DFT results

Q: What does DD-PBE0 on HSE06 geometries give for Nb on Hf's site next to Zr on Hf's site in monoclinic HfO2 [P21/c] (charge -1, spin 1, about C1 symmetry, nucleus: Hf with 7 O at 2.06 to 2.25 Å, 3.39 Å from the atom with the most spin) (remark: hardly checked against measurements for such a metal; the isotropic part lacks core polarization)?
A: The ¹⁷⁷Hf Fermi contact hyperfine interaction is 6.31 MHz and the ¹⁷⁷Hf anisotropic hyperfine parameter b (A∥ = a + 2b) is -0.16 MHz.

Task: estimate the rev-vdW-DF2 result for the reaction MoO2* → MoO* + O* on Si-terminated tetragonal MoSi2(112) precovered with 16.9 Si per nm² (1.24 nm² cell) (remark: the layer has a lower arrangement that the search missed; the barrier may be far too high, as the path may not begin at the reactant's lowest pose; the saddle has no imaginary mode on a rigid slab; the surface itself rearranges; counts from the reactant's rearranged layer).
Answer: TS Mo···O distance (bond cleavage) 2.71 Å, net QTAIM charge on the adsorbate in the transition state -2.79 e and zero-point energy correction to the forward activation energy -0.01 eV

Q: What does r²SCAN give for an O atom (bonded to 3 Ga; to 4 Ga without the defect; 3.64 Å from the defect) at an O vacancy holding one H (charge +1; as H on metal; the missing O was bonded to 1 In and 2 Ga; nearest metals Ga at 1.7 Å, In at 2.2 Å, Ga at 2.8 Å, Ga at 3.0 Å and Ga at 3.3 Å) in amorphous indium-gallium oxide (1:5 In:Ga) (remark: such values missed their lab check; a learned potential made the glass; includes a lasting rearrangement of the glass)?
A: The ¹⁷O quadrupole coupling constant (C_Q) is 4.17 MHz and the quadrupolar asymmetry is 0.87.

Task: estimate the HISS result for an O vacancy with added 2 F near the interface of Al2O3 on In0.5Ga0.5As(110) (0.3 Å into the amorphous Al2O3 from interface 1, the upper (110) face of In0.5Ga0.5As against Al2O3) (remark: one site in one model; includes a wider rearrangement of the stack; the carrier is trapped on other atoms nearby; not checked against measurements).
Answer: binding energy w.r.t. 2 gas-phase F atoms (positive when bound), Fermi level at the valence band edge of In0.5Ga0.5As 9.59 eV

Task: estimate the HSE06 ΔSCF on r2SCAN geometries result for a Zn atom (with a share of the trapped electrons; neighbours O at 1.95, 1.99 and 2.05 Å; nearest metal In at 2.54 Å; 4.71 Å from the defect) at interstitial H (charge -1; as a hydroxyl; nearest metals Zn at 2.3 Å, In at 2.6 Å, Ga at 2.8 Å, In at 2.9 Å and Zn at 3.0 Å) in amorphous In-Ga-Zn-O (In:Ga:Zn = 5:1:3) (remark: not checked against measurements; a learned potential made the glass; it may ionize in a larger cell; metals trap two of the electrons, and in HSE06 such forms are almost never as stable as charge +1; without the cell's charged background, about 0.2 eV higher per unit of positive charge).
Answer: core-electron binding energy shift ΔCEBE of Zn 2p from the Zn mean in the defect-free film -0.12 eV

Task: estimate the rev-vdW-DF2 with HSE06 band edges result for Cd-site Ni (NiCd) in ordered Mg0.75Cd0.25Te [P-43m] (an ordered alloy, with the pure elements as reservoirs) (remark: not checked against measurements).
Answer: formation energy for E_F in the middle of the band gap 1.79 eV and most stable charge state with the Fermi level at midgap 0.00 e

Task: estimate the r2SCAN ΔSCF on r2SCAN+rVV10 geometries result for a surface S atom (bonded to Ge, and to Ti of the adsorbate; 0.2 Å below the adsorbate-free surface's top heavy atom) beside the adsorbed product of the step S-H* + TiCl4 → S-TiCl3* + HCl on Ge(100)-(2×1), with one SH and one H on each dimer, and every SH on the same side of the row (coverage 0.78 per nm²) (remark: its lab check passed, but had no case like this; the product may have lower forms).
Answer: BE(S 2p3/2) relative to E_vac of the surface prior to adsorption (single-line experimental calibration) 166.78 eV

Q: What does PBEsol on HSE06 geometries give for the O–Si complex (ON–SiAl) in wurtzite aluminum nitride [P63mc] (charge -1, spin 1/2, about Cs symmetry, nucleus: Si with 3 N at 1.83 to 1.96 Å, part of the defect and with the most spin)?
A: The spin density integrated over the atom's Voronoi cell is 0.250 electrons.

Task: estimate the r2SCAN+rVV10 result for wurtzite AlN alloyed with Ca and Hf at 8.33% and 8.33% of the cation sites, respectively ((0001) film at -3% biaxial strain, one quasi-random Al40Ca4Hf4N48 cell, lowest unconstrained path found for polarization reversal in 48 formula units).
Answer: transition-state volume per cation 21.94 Å3, c/a ratio at the transition state 1.690 and theoretical band gap (at the transition state) 2.5 eV

Q: What does HSE06-D3(BJ)//r2SCAN+rVV10 give for the etch step (*Si)2(*SiH)Si• + PF5(g) → (*Si)2(*SiH)SiF + PF4(g) (the dangling bond taking F from PF5) on silicon (100) surface in the 2×1 reconstruction with one hydrogen atom at each end of every dimer (1.18 nm² cell) (remark: this method missed its lab check on barriers; other bonds change too; semilocal DFT tends to lower or remove radicals' barriers)?
A: The reaction barrier measured from the adsorbed initial state is 0.51 eV, the transition state energy E_TS referenced to the free reactants is 0.26 eV, the activation energy of the reverse reaction starting from the adsorbed products is 0.78 eV and the overall energy barrier (largest increase from any state to a subsequent one, including desorption) is 0.51 eV.

Q: What does PBE0-D3(BJ)//ωB97X-D3(BJ) give for the gas-phase protolysis Ru(OH)2F3 + H2O → Ru(OH)3F2 + HF (remark: the same calculation in ωB97M-V missed its lab check on transition metals' reaction enthalpies)?
A: The reaction enthalpy ΔH_r (298 K) is -26.0 kJ/mol.

Q: What does r²SCAN give for an O atom (bonded to 3 Ga; 2.94 Å from the defect) at an O vacancy with one H 2.4 Å away (charge -1; as H on metal; the missing O was bonded to 3 Ga; the metals nearest to the vacant site are Ga at 1.4 Å, Zn at 2.0 Å, Ga at 2.3 Å, Zn at 3.0 Å and Ga at 3.2 Å) in amorphous In-Ga-Zn-O (In:Ga:Zn = 1:2:1) (remark: not checked against measurements; a learned potential made the glass; metals trap two of the electrons, and in HSE06 such forms are almost never as stable as charge +1; without the cell's charged background, about 0.2 eV higher per unit of positive charge; with the core hole its sign may differ)?
A: The initial-state O 1s core-level binding energy shift relative to the O average in the defect-free film is 0.28 eV and the initial-state O 1s core-level shift (CLS) from the same atom's binding energy in the pristine structure is 0.31 eV.

Q: What does HSE give for Ga-site Ir (IrGa) in CuAu-I ordered In0.5Ga0.5As (an ordered alloy, in its lowest form at each charge) (remark: the spin is unsure; not checked against measurements)?
A: The defect relaxation volume for q = 0 is -3.7 Å3, the dE_f/dε for biaxial strain in the (001) plane, tension positive, q = 0 is -47 meV/% and the slope of the formation energy with tensile strain under uniaxial stress along [100] of the tetragonal cell, charge 0 is -23 meV/%.

Task: estimate the r²SCAN result for a periodically ordered alloy containing 1 Si_Mo per 16 Mo lattice sites in molybdenum [Im-3m] (neutral Mo15Si cell of symmetry Pm-3m, in tension along [100], other stresses relaxed).
Answer: volume change at 1% tensile strain 0.5 %, volume change at 2.5% tensile strain 1.1 %, volume change at 5% tensile strain 2.2 %, volume change at 7.5% tensile strain 3.1 %, volume change at 10% tensile strain 4.0 % and volume change at 12.5% tensile strain 4.5 %

Q: What does optB88-vdW//rev-vdW-DF2 give for the reaction 5 MoBr4(g) + 29/3 SiH3CH3(g) → Mo5Si3(s) + 20/3 SiBr3CH3(g) + 13 H2(g) + 3 CH4(g) (remark: this method missed its lab check, putting depositions too far uphill)?
A: The electronic reaction energy ΔE_r is -14.97 eV, the Δ_rG at 200 °C, p_i = 1 bar for every gas is -17.85 eV, the Δ_rG at 300 °C, p_i = 1 bar for every gas is -18.40 eV and the Δ_rG at 400 °C, p_i = 1 bar for every gas is -18.97 eV.

Task: estimate the r2SCAN+rVV10 result for the reaction N-H* + B(OMe)3 → N-B(OMe)2* + MeOH (first ligand exchange) on NH2/NH-terminated β-Si3N4(0001) (6.0 and 6.0 nm⁻², respectively) (1.50 nm² cell).
Answer: E_HOMO (slab, vs. vacuum, after reaction, any gas product removed) -4.36 eV, E_LUMO of the reacted slab vs. vacuum (any gas-phase product removed) -0.59 eV and shift in the cell's dipole toward the vacuum after the step and purge of any gaseous product, referenced to the pre-step surface -0.10 e Å

Q: What does GGA-PBEsol give for the band of the rock of CH3 bonded to N (mixed with the rock of CH3 bonded to C; the higher in wavenumber of 2 such; 2 modes per cell) at the reacting site before the step (O)2Hf(NEtMe)2* + H2O → (O)2Hf(NEtMe)(OH)* + HNEtMe (earlier: Hf(NEtMe)4 binds at O-H and loses NEtMe as HNEtMe, then the grafted group loses NEtMe as HNEtMe to another O-H) on a-SiO2 surface at a coverage of 4.1 OH/nm² (1.5 nm² cell) (remark: such values missed their lab check in r2SCAN+rVV10; one small patch, and a learned potential made the glass)?
A: The intensity-weighted band center in the harmonic approximation is 1194 cm^-1.

Task: estimate the rev-vdW-DF2 result for an ordered monolayer of the phosphonic acid C11H26NO3P (R-PO(OH)2 → RPO3H* + H*, R = 11-aminoundecyl, H* on a surface anion) on bare GaN(10-10) (2.43 molecules per nm², 2 per cell) (remark: protons moved, so the layer isn't quite the equation's product).
Answer: number of gauche dihedrals in the tail chains 0 per cell, average number of bonds formed with the substrate 2 per molecule and average O(molecule)–Ga(surface) bond distance 1.85 Å

Q: What does r²SCAN give for Y on La's site next to interstitial H in hexagonal La2O3 [P-3m1] (charge -1)?
A: The QTAIM charge of a single O atom 0.2 Å away from the defect centre is -1.38 e, the QTAIM charge of a single La atom 2.2 Å away from the defect centre is 2.07 e, the QTAIM charge of a single La atom 2.3 Å away from the defect centre is 2.06 e, the QTAIM charge of a single La atom 2.4 Å away from the defect centre is 2.07 e, the QTAIM charge of a single O atom 2.7 Å away from the defect centre is -1.38 e and the average partial charge from Bader analysis of 2 oxygen atoms 2.9 Å away from the defect center is -1.36 e.

Task: estimate the r2SCAN on r2SCAN+rVV10 geometries result for a surface O atom (bonded to 3 Zr, and to Si of the adsorbate; 0.4 Å below the adsorbate-free surface's top heavy atom) beside intact adsorbed SiHCl3 on clean m-ZrO2(-111) (coverage 0.75 per nm²) (remark: at best metastable, as a reacted form is lower).
Answer: O Bader charge (ground state) -1.51 e and Bader charge of O with the core hole (hole charge included) -0.92 e

Task: estimate the HSE06 on r2SCAN+rVV10 geometries result for nitrogen- and fluorine-codoped monoclinic Hf0.5Zr0.5O2, space group P21/c, with N on 1.56% and F on 1.56% of anion sites (stress-free, one quasi-random Hf16Zr16O62NF cell) (remark: not checked against measurements).
Answer: theoretical band gap (counting any defect levels) 5.1 eV

Task: estimate the transition-state theory with Eckart tunneling on ωB97M-V//ωB97X-D3(BJ) result for the vapor-phase oxidative addition (OA) step Pt(PF3)3 + CH4 → PtH(CH3)(PF3)3 (remark: this method missed its lab check on rates; may be far slower at low pressure).
Answer: log10 of the per-collision reaction probability at 100 °C in the high-pressure limit -21.7, log10 of the per-collision reaction probability at 200 °C in the high-pressure limit -18.0, log10 of the per-collision reaction probability at 300 °C in the high-pressure limit -15.5 and log10 of the per-collision reaction probability at 400 °C in the high-pressure limit -13.7

Task: estimate the HSE06-D3(BJ) on r2SCAN+rVV10 geometries result for a bilayer of SnSSe (S-Sn-Se from the bottom) on SnSe2 midway between AbC AcB and AbC BaC stacking (sites lettered from the bottom, anions in capitals, strained to a common lattice) (remark: not checked against measurements; sensitive to the layer spacing, which this method didn't relax).
Answer: energy measured from that of the AbC AcB stacking sequence 26.59 meV per unit cell

Task: estimate the r2SCAN+rVV10 result for a Si atom (in SiH; bonded to H, and to 3 Pd of the surface) of reacted SiH2I2 (split into SiH (on Pd), H (on Pd) and 2 × I (on Pd)) on Pd(111) (clean surface) (coverage 0.95 per nm²) (remark: other products may be lower).
Answer: d(Si–H) 1.49 Å, length of the shortest bond from silicon to surface palladium 2.23 Å, longest adsorbate–surface Si–Pd bond 2.25 Å and height above the topmost non-hydrogen atom of the adsorbate-free surface 1.6 Å

Task: estimate the r2SCAN+rVV10//rev-vdW-DF2 result for CH3C(CH)(CH3)NH2 on W(110) (remark: the same calculation in rev-vdW-DF2 missed its lab check).
Answer: reaction energy to form it from the gases CH4, NH3 and H2 1.38 eV

Task: estimate the r²SCAN result for Zn diffusion along the Cu(111)/Al-terminated α-Al2O3(0001) coincidence interface (matched at 13:4 surface cells, rotated by 13.9°, Al2O3 strained by -4.2% and -4.2%) (remark: this method missed its lab check; an idealized interface; metastable, as the host can rebuild around the defect; the cell's two interfaces act on each other across the thin layer).
Answer: diffusion activation energy along [-101], including any defect formation 1.57 eV, diffusion activation energy along [1-21], including any defect formation 1.57 eV, activation energy in the easiest direction minus the bulk value -0.33 eV and effective boundary activation energy with segregation, Q_gb + E_seg, minus the bulk activation energy (lowest-Q direction) -0.89 eV

Task: estimate the RPBE result for W occupying Ru sites at the coincidence-lattice interface of RuAl(110) against Si-terminated SiC(111) of the 3C polytype (one solute atom per 1.64 nm², matched at 13:20 surface cells, rotated by 16.1°, SiC strained by 0.8% and -1.3%) (remark: not checked against measurements; an idealized interface, with no sites tried inside the SiC).
Answer: minimum segregation energy over all sites, relative to a substitutional site in bulk RuAl (negative if bound) -0.22 eV

Task: estimate the rev-vdW-DF2 result for the reaction Ru(acac)2(CO)2* → Ru(CH3C(O)CC(CH3)O)(acac)(CO)2* + H* on Al-terminated RuAl(100) precovered with 1.9 CH3CH(CH2)CH3 per nm² (1.61 nm² cell, acac: acetylacetonate).
Answer: TS C···H distance (bond cleavage) 1.57 Å, magnitude of the imaginary frequency at the transition state in the rigid-slab approximation 1084 cm^-1, net QTAIM charge on the adsorbate in the transition state -3.79 e and zero-point energy correction to the forward activation energy -0.18 eV

Q: What does LAK on r2SCAN geometries give for an O atom (bonded to 3 Ga; 2.64 Å from the defect) at an O vacancy with one H 2.4 Å away (charge -1; as H on metal; the missing O was bonded to 2 Ga and 1 Zn; the metals nearest to the vacant site are Ga at 1.5 Å, Zn at 1.7 Å, Ga at 2.1 Å, Ga at 2.6 Å and Ga at 2.9 Å) in amorphous gallium-zinc oxide (5:1 Ga:Zn) (remark: such values missed their lab check; a learned potential made the glass; metals trap two of the electrons)?
A: The ¹⁷O quadrupole coupling constant (C_Q) is 3.74 MHz.

Q: What does r2SCAN on HSE06 geometries give for a Li substitutional (LiC) in diamond (carbon) (charge +1, spin 1, about C3v symmetry, nucleus: C with 4 C at 1.53 to 1.55 Å, 2.33 Å from the atom with the most spin, mean of 6 alike) (remark: may be spin-contaminated; in a test radical the isotropic part was over 25% off the all-electron value)?
A: The ¹³C Fermi contact term a is 16.5 MHz and the b(¹³C) (where A∥ = a + 2b) is 3.09 MHz.

Task: estimate the r²SCAN result for substitutional Nb on the Si site at the Si core of a Lomer dislocation in silicon carbide [F-43m] (Burgers vector 1/2⟨110⟩, line along ⟨110⟩, glide plane (001), core structure: 5/7 ring, one defect per 12.3 Å of line) (remark: the crystal between the cell's cores is strongly sheared).
Answer: d_min(Nb–X) in bulk, X = any neighboring atom, charge state +1 2.02 Å and net charge on the niobium atom from Löwdin population analysis, for the bulk defect with total charge +1 1.21 e

Task: estimate the rev-vdW-DF2 result for S substituting for one Ti atom 1.3 Å beneath the Si-terminated (021) surface of C49-TiSi2 (axes a < c < b, S relaxes off the site) (remark: this method missed its lab check on pure metals; the real surface would probably be partly covered by its own adatoms; metastable, as the impurity lies lower away from the site).
Answer: formation energy of substitutional S on the Ti site relative to H2S(g) − H2(g) and Ti(s) 1.97 eV